First-principles data

According to DFT-r2SCAN, La<sub>3</sub>CuGe<sub>2</sub> [Pnma, no. 62] has a V<sub>zz</sub> at the Cu nucleus of 7.42 ×10²¹ V/m², a Cu-site field-gradient asymmetry parameter of 0.10, a magnitude of e²qQ/h at the Cu site of 39.5 MHz and a max. NQR freq. (Cu) of 19.8 MHz.